| Formula | Space group | System | Functional | Atomic volume [Å^3/atom] |
|---|---|---|---|---|
| tetragonal Nb2Mo5 | I4/mmm | uniaxial strain ε = -1.6% along [110] | SevenNet-l3i5 (machine-learned potential) | 16.5 |
| rhombohedral LiLa2NbO6 | R3 | - | MACE-MPA-0 (machine-learned potential) | 13.3 |